formula  system  theory  remark  result
amorphous In-Zn oxide (In:Zn = 1:2)  O atom (bonded to 2 In and 2 Zn; 3.89 Å from the defect) at interstitial H (charge -1; as a hydroxyl; nearest metals Zn at 2.4 Å, Zn at 2.5 Å, Zn at 2.5 Å, Zn at 2.5 Å and In at 3.1 Å)  r²SCAN  such values missed their lab check; a learned potential made the glass; it may ionize in a larger cell; metals trap two of the electrons, and in HSE06 such forms are almost never as stable as charge +1; includes a lasting rearrangement of the glass  electric quadrupole coupling constant C_Q of the O-17 nucleus 3.91 MHz; EFG asymmetry parameter η 0.80
amorphous In-Ga-Zn oxide (In:Ga:Zn = 2:3:1)  O atom (bonded to 2 In and 2 Ga; to 2 In, 1 Ga and 1 Zn without the defect; 2.57 Å from the defect) at interstitial H (charge -1; as H on metal; nearest metals In at 1.8 Å, Zn at 1.9 Å, Ga at 2.3 Å, In at 2.6 Å and In at 3.5 Å)  r²SCAN  such values missed their lab check; a learned potential made the glass; usually not the lowest form at this charge; includes a lasting rearrangement of the glass  electric quadrupole coupling constant C_Q of the O-17 nucleus -2.38 MHz; EFG asymmetry parameter η 0.87
amorphous In-Ga-Zn-O (In:Ga:Zn = 1:1:2)  O atom (bonded to 2 In and 2 Zn; 3.52 Å from the defect) at two interstitial H from a split H2 (charge 0; as one H on metal and a hydroxyl; the metals nearest to either H are Zn at 1.6 Å, Zn at 2.5 Å, In at 2.6 Å, In at 2.6 Å and In at 2.8 Å)  HSE06 on r2SCAN geometries  such values missed their lab check; a learned potential made the glass  electric quadrupole coupling constant C_Q of the O-17 nucleus 2.27 MHz
amorphous ternary oxide containing gallium and zinc in a mole ratio of 1 to 1  O atom (bonded to 2 Ga and 1 Zn; 2.10 Å from the defect) at interstitial H (charge +1; as a hydroxyl; nearest metals Zn at 2.4 Å, Ga at 2.4 Å, Zn at 2.4 Å, Ga at 2.6 Å and Zn at 3.0 Å)  r²SCAN  such values missed their lab check; a learned potential made the glass  electric quadrupole coupling constant C_Q of the O-17 nucleus 4.28 MHz; EFG asymmetry parameter η 0.18
amorphous ternary oxide containing gallium and zinc in a mole ratio of 5 to 1  O atom (bonded to 3 Ga; 2.86 Å from the defect) at an O vacancy with one H 2.2 Å away (charge -1; as H on metal; the missing O was bonded to 2 Ga and 1 Zn; the metals nearest to the vacant site are Ga at 1.6 Å, Ga at 1.7 Å, Zn at 2.4 Å, Ga at 3.0 Å and Ga at 3.1 Å)  r²SCAN  such values missed their lab check; a learned potential made the glass; metals trap two of the electrons  electric quadrupole coupling constant C_Q of the O-17 nucleus 5.75 MHz; EFG asymmetry parameter η 0.35
amorphous ternary oxide containing gallium and zinc in a mole ratio of 1 to 5  O atom (bonded to 4 Zn; 3.42 Å from the defect) at interstitial H (charge +1; as a hydroxyl; nearest metals Zn at 2.3 Å, Zn at 2.4 Å, Zn at 2.4 Å, Ga at 2.6 Å and Zn at 3.1 Å)  r²SCAN  such values missed their lab check; a learned potential made the glass; includes a lasting rearrangement of the glass  electric quadrupole coupling constant C_Q of the O-17 nucleus -1.74 MHz; EFG asymmetry parameter η 0.78
amorphous ternary oxide containing indium and gallium in a mole ratio of 2 to 1  O atom (bonded to 2 In and 1 Ga; 3.18 Å from the defect) at interstitial H (charge +1; as a hydroxyl; nearest metals Ga at 2.3 Å, In at 2.4 Å, Ga at 2.6 Å, In at 3.0 Å and In at 3.4 Å)  HSE06 on r2SCAN geometries  such values missed their lab check; a learned potential made the glass  electric quadrupole coupling constant C_Q of the O-17 nucleus 4.26 MHz
amorphous In-Ga-Zn-O (In:Ga:Zn = 1:4:1)  O atom (bonded to 2 In and 2 Ga; to 1 In, 2 Ga and 1 Zn without the defect; 3.00 Å from the defect) at an O vacancy (charge 0; the missing O was bonded to 1 In and 2 Ga; nearest metals In at 1.2 Å, Ga at 1.6 Å, Ga at 3.2 Å, Ga at 3.3 Å and Ga at 3.4 Å)  HSE06 on r2SCAN geometries  such values missed their lab check; a learned potential made the glass; includes a lasting rearrangement of the glass  electric quadrupole coupling constant C_Q of the O-17 nucleus -4.73 MHz